ordered PbS0.5Se0.5 [P2_1/m] was studied in GGA-PBE (remark: doubtful), where its conduction-band effective mass equals 0.14 m0.

An isolated sheet of tungsten disulfide (WS2) was studied in PET-MAD-S 1.6 (machine-learned potential) (remark: without LO-TO splitting), where its highest Γ-point phonon frequency equals 411 cm-1.

Rb6SbPTe8 [Amm2] was studied in PET-OMat-S (machine-learned potential), where its cell volume per atom equals 44.9 Å³ per atom.

AuCu3Sn4 [P2/m] was studied in PW91, where its calculated bandgap equals 0.00 eV.

Within GGA-PBE, tetragonal strontium carbide [I4/mmm] (+3% uniaxial strain along [110]) is found to have a ΔE vs. the undeformed cell of 3.181 meV per atom and a stress along the uniaxial loading direction (positive for tension) of 2.153 GPa.

Within GGA-PBE, Ba2NaRuO6 [Fm-3m] (remark: without LO-TO splitting) is found to have a highest Γ-point phonon frequency of 718 cm-1.

CsLaNi4As4 [C2/m] was studied in GGA-PBE, where its D(E) averaged from about 0.2 eV below to about 0.2 eV above E_F equals 0.724 states/eV per atom.

Si3CGe2 [P3m1] (+3% biaxial strain in the (0001) plane, other dimensions held) was studied in GGA-PBEsol, where its D(E) averaged from about 0.2 eV below to about 0.2 eV above E_F equals 0.105 states/eV per atom.

Within GGA-PBEsol, ordered CuGa0.5Al0.5O2 [P-3m1] (+2.4% biaxial strain in the (0001) plane) is found to have a calculated min. direct gap of 1.990 eV.

RbAuTe2 [P6_3/mmc] (on the lattice of RbYTe2) was studied in GGA-PBEsol (remark: without LO-TO splitting), where its highest Γ-point phonon frequency equals 111 cm-1.

BaPbZrHfO6 [P4mm] (at 5 GPa) was studied in r²SCAN, where its a equals 4.123 Å, its unit-cell parameter c equals 8.270 Å, its ρ equals 8.392 g/cm³, its ⟨d_NN⟩ equals 2.200 Å and its average distance from the Hf site to its 6 nearest neighbors equals 2.055 Å.

CuZnSe2 [R3m] was studied in GGA-PBE, where its D(E) averaged from about 0.2 eV below to about 0.2 eV above E_F equals 0.523 states/eV per atom and its average Fermi velocity equals 4.214 10⁵ m/s.

silica (SiO2) [C2] was studied in GGA-PBE (remark: doubtful), where its reciprocal of the direction-averaged inverse hole effective mass equals 4.697 m0.

CuAu-I ordered In0.5Ga0.5As was studied in r²SCANh, where its calculated bandgap equals 0.50 eV. When In0.5Ga0.5As (alloy, F-43m) is measured, the band gap is 0.81 eV.

ordered Hf0.5Zr0.25Ti0.25S2 [P-42m] (at 10 GPa) was studied in LDA (VWN), where its calculated min. direct gap equals 0.401 eV.

Within PET-MAD-S 1.6 (machine-learned potential), BiTaSe4 [I4_1/amd] is found to have a total energy with respect to the Cmmm structure of -20.45 meV per atom.

Within GGA-PBEsol, ordered Zr0.5Ti0.5Si [Pmc2_1] (+0.5% uniaxial strain along [001]) is found to have a cell volume per atom of 16.1 Å³ per atom.

In2GaSb2As [P3m1] was studied in SevenNet-0 (machine-learned potential) (remark: without LO-TO splitting), where its highest Γ-point phonon frequency equals 188 cm-1.

Within SevenNet-l3i5 (machine-learned potential), Sn3Pb3Si2 [P3m1] (remark: without LO-TO splitting) is found to have a highest Γ-point phonon frequency of 293 cm-1.

4H-germanium (+3% biaxial strain in the (0001) plane) was studied in GGA-PBE, where its ΔE vs. the undeformed cell equals 17.61 meV per atom and its direction-averaged in-plane stress σ_ip (positive for tension) equals 3.778 GPa.

Mg3ZnO4 [R-3m] (-1% uniaxial strain along [11-20]) was studied in GGA-PBE, where its cell volume per atom equals 9.7 Å³ per atom.

Within PET-OMat-S (machine-learned potential), Si2CGe [I-42d] (+1.5% biaxial strain in the (100) plane) is found to have a ΔE vs. the undeformed cell of 4.940 meV per atom and a direction-averaged in-plane stress σ_ip (positive for tension) of 3.432 GPa.

Within GGA-PBE, La2VCo16 [R3m] is found to have a cell volume per atom of 13.2 Å³ per atom.

LaBi2FeO6 [R3] (at 5 GPa) was studied in LAK (remark: doubtful), where its conduction-band effective mass equals 4.13 m0.